First-principles data

r²SCAN predicts that orthorhombic GeHfPt in Pnma has an energy relative to the F-43m phase of 108.2 meV atom⁻¹.